First-principles data

The etch step (*O)2Si(OH)2 + H2O(g) → (*O)Si(OH)3 + *OH (H2O breaking the Si-O back bond; once the site has reacted with 1 H2O) on α-quartz SiO$_2$(10$\bar{1}$0) with 7.6 vicinal silanols per 100 Å² (1.31 nm² cell) was studied in r²SCAN+rVV10, where its position of the slab's highest filled level prior to reaction, with the vacuum level set to zero equals -8.52 eV, its slab LUMO energy vs. vacuum before the reaction step equals -2.19 eV and its transition-state shift in the cell's outward dipole moment, referenced to the surface before the step equals 0.38 e Å.